Computed values

## ferroelectric orthorhombic ZrO₂, substitutional Ca impurity at the Zr site, using elemental reference phases for the atomic chemical potentials
r2SCAN with HSE06 band edges results
remark: not checked against measurements
formation energy with Fermi level in mid gap: 3.20 eV
most stable charge with Fermi level in mid gap: -2 e

## 180° polarization domain wall with (100) as its wall plane in ferroelectric tetragonal PbTiO₃, at -2% biaxial strain perpendicular to the polar axis
r2SCAN+rVV10 results
remark: this method missed its lab check
wall width 2ξ of a tanh profile: 2.3 Å

## clean copper (111) surface, RuO4 adsorbed on a full inhibitor layer of diethyl sulfide (bound by Et2S → C4H9S* + ½ H2; 2.7 per nm²), less one molecule per cell,, slab cell with a surface area of 1.48 nm²
optB88-vdW//r2SCAN+rVV10 results
remark: not checked against measurements
molecular adsorption energy (negative if bound): -3.11 eV

## the reaction CHNH2* → NH2* + CH* on Ir(111)
rev-vdW-DF2 results
C-N distance in the transition state (breaking bond): 2.24 Å
magnitude of the transition state's imaginary frequency (rigid slab): 412 cm-1
net Bader charge on the adsorbate in the transition state: -0.37 e
zero-point correction to the forward barrier: -0.14 eV

## Mo2N (space group I41/amd), randomly placed H atoms on N sites, 6.2 per 100 lattice sites, or 19% of the N sites, atoms at rest, averaged over directions
LDA + Kubo-Greenwood on PBEsol geometries results
remark: not checked against measurements; the perfect host distorts too; even the perfect host changes shape in PBEsol, so it may not keep this structure
residual resistivity: 55.8 μΩ cm
residual resistivity per defect concentration: 8.9 μΩ cm per % of sites

## OH-terminated amorphous Al₂O₃ (7.2 OH nm⁻²), reaction OH* + HCOOH → O2CH* + H2O, slab cell with a surface area of 1.11 nm²
r2SCAN+rVV10 results
remark: one patch of a glass that a learned potential made; other bonds change too; the slab has a lower form
length of the new Al-O bond in the product: 1.85 Å

## gas-phase reaction Ni(EtCp)2 + NH3 → Ni(EtCp)(NH2) + EtCpH
transition-state theory on r2SCAN-D4//PBE0-D3(BJ) results
remark: not checked against measurements; the saddle lies below the separated products; the barrier from the reactants' complex may be much higher
log10 of the rate per molecule in s⁻¹ under 100 Pa of the co-reactant (200 °C): -10.5
log10 of the rate per molecule in s⁻¹ under 100 Pa of the co-reactant (300 °C): -8.3
log10 of the rate per molecule in s⁻¹ under 100 Pa of the co-reactant (400 °C): -6.7

## amorphous form of Ga₂O₃, O atom (neighbours Ga at 1.81 Å (which has 4 O), Ga at 1.92 Å (4 O), Ga at 1.94 Å (5 O); H at 2.26 Å; 2.26 Å from the defect) at an O vacancy holding one H (charge -1; as H on metal; the missing O was bonded to 3 Ga; nearest metals Ga at 1.3 Å, Ga at 1.8 Å, Ga at 2.5 Å, Ga at 3.0 Å and Ga at 3.1 Å)
LAK on r2SCAN geometries results
remark: such values missed their lab check; a learned potential made the glass; metals trap two of the electrons, and in HSE06 such forms are almost never as stable as charge +1; the sign means little, as η is near 1
quadrupole coupling C_Q of ¹⁷O: -4.77 MHz
field-gradient asymmetry η: 0.91

## Cl-atom loss on electron ionization of gaseous ZrCl₃(NCO) (products: ZrCl₂(NCO)⁺ + Cl + 2 e⁻)
B2GP-PLYP-D3(BJ)//ωB97X-D3(BJ) results
remark: not checked against measurements
thermochemical threshold energy at 0 K: 12.58 eV

## splitting of the silicon model compound Si(OH)₃-SiH₃ at the Si-Si bond by the HF₂⁻ anion in water, 4 additional explicit water molecules, 1 M etchant, associative mechanism
B3LYP-D4/C-PCM results
remark: this method missed its lab check
Gibbs energy rise at 25 °C (between the two points that set ωB97M-V's barrier): 69.4 kJ/mol

## a-In–Ga–Zn–O with cation ratio In:Ga:Zn = 1:1:4, O atom (bonded to 4 Zn; 3.61 Å from the defect) (the lower in shift of 2 such) at interstitial H (charge +1; as a hydroxyl; nearest metals Zn at 2.3 Å, Zn at 2.4 Å, Zn at 2.4 Å, Zn at 2.6 Å and Zn at 2.7 Å)
r2SCAN results
remark: not checked against measurements; a learned potential made the glass; includes a lasting rearrangement of the glass; without the cell's charged background, about 0.2 eV higher per unit of positive charge; with the core hole its sign may differ
initial-state O 1s binding-energy shift (relative to its element's mean in the defect-free film): -0.33 eV
initial-state O 1s binding-energy shift (relative to the same atom without the defect): -0.12 eV

## glassy phosphosilicate network of composition Si₃₂P₄O₇₄ with 0.125 P atoms per Si, reaction P-O + H2 → P-H + H-O of one molecule with one P-O bond, at the transition state for a representative 1.55 Å P–O bond, attacked P coordinated by 4 O, leaving O by 1 P and 1 Si at 145° to the bond
r2SCAN+rVV10 results
remark: the glass is a bond-switching model; the highest of 2 saddles; the H passes by way of another atom; a higher saddle may lie on the way
imaginary wavenumber with the rest of the glass held still: 1497 cm-1
distance from the attacked P to the leaving O: 1.55 Å
distance from the attacked P to the molecule's attacking H: 1.85 Å
distance from the molecule's attacking H to the transferred H: 1.09 Å
distance from the leaving O to the transferred H: 2.61 Å

## tetragonal (P42/nmc) HfO2 with Y on 6.25% of the cation sites and Ta on 6.25% of the cation sites, stress-free, one quasi-random Hf28Y2Ta2O64 cell
LDA results
remark: the same calculation in r2SCAN+rVV10 missed its lab check; the tetragonal cell is distorted, and is tetragonal only on average
energy relative to the polar Pca21 phase: 49.1 meV per formula unit

## the gas-phase dissociative electron attachment e⁻ + GeCl2 → GeCl + Cl⁻
CCSD(T)//ωB97X-D3(BJ) results
remark: not checked against measurements
thermochemical threshold energy at 0 K: 0.50 eV

## one Ru atom on free-standing monolayer 1H-MoSe2 with one Se vacancy in the upper face
r2SCAN+rVV10 results
remark: not checked against measurements; from below, a trap on the path costs more to leave; assumes that the spin changes freely
barrier to pass through the sheet from where it lands (from above): 3.07 eV
barrier to pass through the sheet from where it lands (from below): 0.65 eV

## a-In–Ga–Zn–O with cation ratio In:Ga:Zn = 1:1:2, O atom (bonded to 1 In, 1 Ga and 1 Zn; to 2 In and 1 Ga without the defect; 2.94 Å from the defect) at an O vacancy holding one H (charge -1; as H on metal; the missing O was bonded to 3 In and 1 Zn; nearest metals Zn at 1.9 Å, In at 2.2 Å, In at 2.6 Å, In at 3.1 Å and Zn at 3.7 Å)
r2SCAN results
remark: not checked against measurements; a learned potential made the glass; metals trap two of the electrons, and in HSE06 such forms are almost never as stable as charge +1; includes a lasting rearrangement of the glass; without the cell's charged background, about 0.2 eV higher per unit of positive charge; with the core hole its sign may differ
initial-state O 1s binding-energy shift (relative to its element's mean in the defect-free film): 0.00 eV
initial-state O 1s binding-energy shift (relative to the same atom without the defect): -0.29 eV

## NiAl (space group No. 221), (5 4 1̄) facet, unreconstructed (110) vicinal
LDA on rescaled PBEsol geometries results
remark: not checked against measurements
surface energy: 2.07 J/m²

## cation-deficient rocksalt Zn₀.₆₇Mg₀.₃₃O with 8.33% Y and 4.17% compensating vacancies on the cation sublattice, zero stress, one Zn₂₆Mg₁₆Y₄O₄₈ special quasirandom structure (SQS)
r2SCAN+rVV10 results
effective coordination number of O: 5.6
mean bond length of O: 2.129 Å

## gas-phase dissociative attachment (e + Ir(SiH₃)(CO) → SiH₃ + Ir(CO)⁻)
PBE0-D3(BJ)//ωB97X-D3(BJ) results
remark: not checked against measurements
thermochemical threshold energy at 0 K: 1.63 eV

## reactant complex of the gas-phase reaction Si(CH3)2(N(CH3)2)2 + cyclo[NHSiH2NHSiH2] → Si(CH3)2(N(CH3)2)(cyclo[NSiH2NHSiH2]) + HN(CH3)2, singlet; second reactant: a molecular model of a silazane ring of two Si; surface modeled: silicon nitride
r2SCAN-D4//ωB97X-D3(BJ) results
remark: not checked against measurements; a structure keeps a stray imaginary mode
enthalpy at 298 K relative to the separated reactants: -22.8 kJ/mol

## gaseous TaF(OH), name: fluoro(hydroxo)tantalum
binary-encounter-Bethe (BEB) theory on Hartree-Fock orbitals with an ωB97M-V threshold results
remark: not checked against measurements; Hartree-Fock's electronic state may differ from DFT's; a ground state's spin is unsure
total electron-impact ionization cross section at 8 eV: 0.0587 Å²
total electron-impact ionization cross section at 10 eV: 0.598 Å²
total electron-impact ionization cross section at 12 eV: 1.22 Å²
total electron-impact ionization cross section at 15 eV: 2.05 Å²
total electron-impact ionization cross section at 20 eV: 3.53 Å²
total electron-impact ionization cross section at 30 eV: 5.64 Å²

## elementary step CH₃CH₂OH* → CH₃CH₂O* + H* on Ru(0001) precovered with 1.9 cyclopentadienyl groups per nm², lateral cell area: 1.59 nm²
harmonic transition-state theory on rev-vdW-DF2 results
remark: this method missed its lab check on clean surfaces' barriers
log10 of the forward rate constant in s⁻¹ (200 °C): 9.6
log10 of the forward rate constant in s⁻¹ (300 °C): 10.2
log10 of the forward rate constant in s⁻¹ (400 °C): 10.6
log10 of the backward rate constant in s⁻¹ (300 °C, per site at unit coverages): 3.5

## amorphous InGaZnO4, Ga atom (bonded to 5 O; 3.52 Å from the defect) at an O vacancy holding one H (charge +1; as H on metal; the missing O was bonded to 3 In and 1 Ga; nearest metals In at 2.2 Å, Ga at 2.3 Å, In at 2.3 Å, In at 2.7 Å and Ga at 3.6 Å)
r2SCAN results
remark: such values missed their lab check; a learned potential made the glass
quadrupole coupling C_Q of ⁷¹Ga: -15.5 MHz
field-gradient asymmetry η: 0.20

## reaction Al(Me-amd)* → Al* + Me-amd* on Al/Co-terminated CoAl(110), Me-amd: N,N'-dimethylacetamidinate
harmonic transition-state theory on optB88-vdW//rev-vdW-DF2 results
remark: the same calculation in rev-vdW-DF2 missed its lab check on barriers; a much lower path may exist; DFT didn't follow the whole path
log10 of the forward rate constant in s⁻¹ (200 °C): -4.6
log10 of the forward rate constant in s⁻¹ (300 °C): -2.0
log10 of the forward rate constant in s⁻¹ (400 °C): -0.2
log10 of the backward rate constant in s⁻¹ (300 °C, per site at unit coverages): 6.2